HfTiN<sub>2</sub> (space group P4/mmm) / PET-MAD-S 1.6 (machine-learned potential) / elastic constant C44 98.73 GPa / Poisson's ratio (Hill average) 0.252 / longitudinal speed of sound in a polycrystal 6.545 km/s / transverse speed of sound in a polycrystal 3.769 km/s / elastic Debye temperature 565.4 K
vanadium(IV) sulfide (space group Pa-3), (001) plane strained biaxially by +2%, remaining dimensions unchanged / PBEsol (remark: doubtful) / density of states within about 0.4 eV of the Fermi level 0.937 states/eV per atom / spin polarisation near the Fermi level 52.98 % / energy relative to the unstrained cell 10.58 meV/atom
Ga<sub>2</sub>PAs (space group P-4m2) / PET-OMAD-S (machine-learned potential) / volume 21.4 Å³/atom
GaAl<sub>5</sub>P<sub>3</sub>As<sub>3</sub> (space group P3m1), -1% biaxial strain parallel to (0001) / PBEsol / lowest optical phonon at the zone centre (negative if imaginary) 47.50 cm⁻¹ / mean electronic relative permittivity 9.293 / long-wavelength refractive index (mean over directions) 3.048 / birefringence (extraordinary less ordinary index) 0.018
Sc<sub>3</sub>InN<sub>4</sub> (space group C2/m) / HSE03 / computed band gap 1.87 eV
Bi<sub>3</sub>AsS<sub>3</sub> (space group R3m) / PBEsol / volume 28.5 Å³/atom
TiV<sub>2</sub>Ni<sub>9</sub> (space group R-3m) / PBE / largest spin moment on one atom 0.270 μB
InGaO<sub>3</sub> II, -4.5% biaxial strain parallel to (11-20) / LDA / hole mass (harmonic mean over directions) 1.557 m_e / mean in-plane stress, positive in tension -11.78 GPa